DFT results

K3BAs2 [C2/c], boron antisite on the arsenic site; r²SCAN+rVV10 with HSE06 band edges; no. of unpaired electrons for defect charge 0 2; no. of unpaired electrons for defect charge -1 1
orthorhombic As2O5, silicon dopant on an arsenic site, at (0.12, 0.03, 0.28), Wyckoff 4a; r²SCAN with HSE06 band edges (remark: further charges may be stable); no. of unpaired electrons for defect charge 0 1; no. of unpaired electrons for defect charge -1 0.00
Au3NbTe4 [P-43m], F on Te's site; r²SCAN+rVV10 with HSE06 band edges; no. of unpaired electrons for defect charge +1 0.00; no. of unpaired electrons for defect charge 0 1; no. of unpaired electrons for defect charge -1 0.00
Ag2BiO3 [Pnn2], N on O's site, site 4c at 0.2 0.82 0.82; r²SCAN with HSE06 band edges; no. of unpaired electrons for defect charge +3 0.00; no. of unpaired electrons for defect charge +2 1; no. of unpaired electrons for defect charge -1 0.00
ScPSe3S [P-1], Sc vacancy; r²SCAN+rVV10 with HSE06 band edges; no. of unpaired electrons for defect charge +2 1; no. of unpaired electrons for defect charge +1 0.00; no. of unpaired electrons for defect charge 0 1; no. of unpaired electrons for defect charge -1 0.00; no. of unpaired electrons for defect charge -2 1; no. of unpaired electrons for defect charge -3 0.00
LuNbO4 [P2/c], Lu vacancy; r²SCAN with HSE06 band edges (remark: further charges may be stable); no. of unpaired electrons for defect charge +2 1; no. of unpaired electrons for defect charge +1 2; no. of unpaired electrons for defect charge 0 1; no. of unpaired electrons for defect charge -3 0.00
KBOF2 [P21/c], fluorine-site vacancy, on the 4e position, fractional coordinates 0.49, 0.65, 0.07; r²SCAN with HSE06 band edges (remark: further charges may be stable); no. of unpaired electrons for defect charge +1 0.00; no. of unpaired electrons for defect charge 0 1; no. of unpaired electrons for defect charge -1 0.00
CuInGeSe4 [I-4], N on Se's site; r²SCAN+rVV10 with HSE06 band edges; no. of unpaired electrons for defect charge 0 1; no. of unpaired electrons for defect charge -1 0.00
BaS3 [P-421m], bromine dopant on a sulfur site, on the 4e position, fractional coordinates 0.18, 0.68, 0.48; r²SCAN+rVV10 with HSE06 band edges; no. of unpaired electrons for defect charge +1 0.00; no. of unpaired electrons for defect charge 0 1; no. of unpaired electrons for defect charge -1 0.00
rock-salt SrS [Fm-3m], S vacancy; r²SCAN+rVV10 with HSE06 band edges (remark: further charges may be stable); no. of unpaired electrons for defect charge +2 0.00; no. of unpaired electrons for defect charge +1 1; no. of unpaired electrons for defect charge 0 0.00
chalcopyrite GaAgS2, gallium-site vacancy; r²SCAN with HSE06 band edges (remark: further charges may be stable); no. of unpaired electrons for defect charge +2 1; no. of unpaired electrons for defect charge +1 0.00; no. of unpaired electrons for defect charge 0 1; no. of unpaired electrons for defect charge -2 1; no. of unpaired electrons for defect charge -3 0.00
Mo3Y2O12 [Pba2], cerium dopant on an yttrium site, Wyckoff 4c, x = 0.01, y = 0.19, z = 0; r²SCAN with HSE06 band edges; no. of unpaired electrons for defect charge +1 0.00; no. of unpaired electrons for defect charge 0 1